Simulation summary

orthorhombic FeCuRb$_2$S$_4$ [Fddd] / DFT (r2SCAN) / site magnetic moment (max.) 2.76 μB / saturation magnetization 0.17 T / absolute spin polarisation at the Fermi level 100 % / min(E$_{non}$-FM) − E$_{FM}$ 30 meV per magnetic atom
rhombohedral Fe$_3$Ba$_6$Ge$_5$Te$_5$ [R$\bar{3}$m] / DFT (PBE) / site magnetic moment (max.) 1.89 μB / saturation magnetization 0.11 T / absolute spin polarisation at the Fermi level 4 % / min(E$_{non}$-FM) − E$_{FM}$ 0.0 meV per magnetic atom
hexagonal NiTlF$_3$ [P6$_3$/mmc] / DFT (PBE) / site magnetic moment (max.) 1.63 μB / saturation magnetization 0.00 T / min(E$_{non}$-FM) − E$_{FM}$ -1 meV per magnetic atom; vs experiment: NiTlF3 (6H, P63/mmc): saturation moment per atom = 0.084 μB (77 K)
tetragonal UTh$_4$C$_5$ [I4/m] / DFT (r2SCAN) / site magnetic moment (max.) 0.85 μB / saturation magnetization 0.05 T / absolute spin polarisation at the Fermi level 6 % / min(E$_{non}$-FM) − E$_{FM}$ 6 meV per magnetic atom